r2SCAN with independent particles and HSE06's gap, at 589 nm gives hexagonal WSe$_{2}$ (tungsten diselenide) (P6$_{3}$/mmc) a birefringence at 589 nm, if that lies below the direct gap of 1.129 and a refractive index at 589 nm, if that lies below the direct gap of 4.30.
r2SCAN+rVV10 predicts that the (112) surface of (SF3)(BF4) (P-4) has a surface energy of 0.10 J/m².
r2SCAN gives Ti2N2F (C2/m) a shear modulus of 108 GPa and a Young's modulus of 264 GPa.
r2SCAN+rVV10 predicts that tetragonal HgO$_{2}$Zn (I$\bar{4}$2d) has a magnetic moment of 0.00 μB per atom.
r2SCAN predicts that trigonal N$_{3}$SrZr$_{2}$ (P$\bar{3}$m1) has a width of the clear window above the lowest plasmon of 0.00 eV, a width of the hyperbolic range of photon energy of 0.00 eV, a chroma C* of 26, a lightness L* of 40, a redness a* of 9 and a yellowness b* of -25.
When HfO2 (phase not stated) is measured, the refractive index is 1.95 (infrared). PBE0, of the electrons alone, at long wavelengths predicts that rutile hafnia has a birefringence of 0.116 and a refractive index of 2.018.
r2SCAN predicts that monoclinic Hf$_{2}$N$_{3}$Nb$_{3}$O$_{9}$Ti(3 1 1) (P2$_{1}$) has a surface energy of 1.34 J/m².
phonons alone in r2SCAN, at 300 K predicts that rhombohedral MgZr$_{2}$ (R$\bar{3}$m) has a mean free path of electrons at 300 K in r2SCAN of 4.1 nm.